Crystal; Space group; Case; Functional; Remark; E_vac − E_CBM [eV]; measured
germanium disulfide; P4_2/nmc, no. 137; two-dimensional (2D) nanosheet, layer number N = 1; HSE06@PBE; -; 3.77; -
GaAlAsSb; R3m; (11-20) surface, 8.3 Å film; LDA; -; 4.35; -
Au2O3; Fdd2; (010) surface, 9.6 Å film; PBE; -; 6.26; -
ordered Ge0.25Si0.75; C2/m, no. 12; (0 0 1) face, 6.7 Å thick hydrogen-passivated film; vdW-DF-cx; -; 3.59; -
ordered TlCl0.5Br0.5; R-3m, no. 166; (11-20) face, d_slab = 9.1 Å; PBEsol; -; 2.69; -
KF; Fm-3m; (110) surface, 20.6 Å film; PBEsol; -; 0.81; -
zinc germanium nitride; P2_1/c, no. 14; (0 1 0) face, d_slab = 6.4 Å; PBEsol; -; 4.38; -
MgO5Zr2; Cmcm, no. 63; (0 0 1) face, d_slab = 5.2 Å; PBEsol; -; 1.98; -
2H-aluminum phosphide; -; (10-10) face, d_slab = 13.5 Å; PBE; -; 3.92; -
bismuth antimonate; Cmmm, no. 65; (0 1 0) face, d_slab = 3.7 Å; PBE+D4; -; 5.64; -
GaInMgO4; R3m, no. 160; (11-20) face, d_slab = 5.0 Å; PBEsol; -; 4.19; -
GeSiO4; C2221; (110) surface, 10.2 Å film; PBE; -; 4.41; -
2H-tin disulfide; P-3m1, no. 164; two-dimensional (2D) nanosheet, thickness of 3 layers; PBE+D3(BJ); -; 5.18; SnS2 (P-3m1): electron affinity 4.16 eV (single crystal, 300 K, slight surface contamination, possible band bending, XPS and IPES)
rutile hafnium oxide; -; (1 0 0) face, d_slab = 12.0 Å; r2SCAN; -; 3.49; HfO2 (phase not stated): electron affinity 2.7 eV
ScAl5N6; C2/m; (010) surface, 8.8 Å film; rev-vdW-DF2; -; 4.01; -
InGaSe2; P3m1; sheet, 4 layers; HSE06; doubtful; 4.63; -
AlGa3N3P; Cm, no. 8; (0 1 0) face, d_slab = 8.3 Å; r2SCAN; -; 3.62; -
ordered Cs0.5K0.5F; P4/mmm, no. 123; (1 1 0) face, d_slab = 5.7 Å; r2SCAN; -; 0.36; -
cadmium chloride; -; selenium at the chlorine position in a sheet, substituted fraction x = 1/24; r2SCAN; doubtful; 6.68; -
lutetium fluoride; P-3m1, no. 164; (11-20) face, d_slab = 3.9 Å; HSE06@PBE; -; 1.81; -
MgO4Sn3; Amm2, no. 38; two-dimensional (2D) nanosheet, thickness of 2 layers; LAK; doubtful; 3.46; -
ordered Hf0.4Zr0.6S2; -; selenium at the sulfur position (site 2 of 5) in a sheet, substituted fraction x = 1/20; PBE; -; 5.23; -
ordered Sn0.5Si0.5O2; I-4, no. 82; (1 0 0) face, d_slab = 5.3 Å; PBEsol; -; 5.24; -
wurtzite indium phosphide; P6_3mc, no. 186; (10-10) face, d_slab = 10.7 Å; HSE06@PBE; -; 3.69; InP (F-43m): electron affinity 4.38 eV (p-type)
LaLuNa2S4; C2/m, no. 12; (0 1 0) face, d_slab = 6.1 Å; PBE; -; 2.62; -
zinc-blende GaP; F-43m; (110) surface, 11.7 Å film; HSE06@PBE; -; 3.90; electron affinity 3.45 eV (single crystal, (110) face, cleaved surface, approximate preliminary value, photoemission)
Hf2S6Zr; R-3, no. 148; two-dimensional (2D) nanosheet, thickness of 2 layers; LAK; -; 5.16; -
boron nitride; F-43m, no. 216; (1 1 0) face, d_slab = 5.1 Å; HSE06; -; 3.43; BN (cubic, F-43m): electron affinity -0.3 eV
defect stannite zinc indium selenide; I-42m, no. 121; (1 0 1) face, d_slab = 5.1 Å; PBE+D3; -; 4.78; -
rock-salt magnesium sulfide; -; (1 1 0) face, d_slab = 9.2 Å; r2SCAN+D3(BJ); -; 3.12; -
MgZnO2; P3m1; (11-20) surface, 8.2 Å film; HSE06@PBE; -; 3.44; -
BiIr2NbS8; Pmn2_1, no. 31; two-dimensional (2D) nanosheet, thickness of 2 layers; HSE06; -; 5.49; -